Task: estimate the r2SCAN meta-GGA result for VCo7 in P-6m2, no. 187.
Answer: magnetization 1.21 T and spin polarization at the Fermi level -59 %

Q: What does r2SCAN meta-GGA give for NaReO2F2 in Cmcm, no. 63?
A: The d_NN(Re–O) is 1.84 Å, the d_NN(Re–F) is 2.03 Å and the d_NN(Na–F) is 2.36 Å.

Q: What does r2SCAN meta-GGA give for Ti4SnC2Sb in P-6m2, no. 187?
A: The wavelength of the dip in reflectivity is 410 nm and the minimum reflectance of the dip is 40 %.

Task: estimate the HSE06 hybrid DFT result for SrPuCl4 in C2/c, no. 15.
Answer: theoretical bandgap 1.5 eV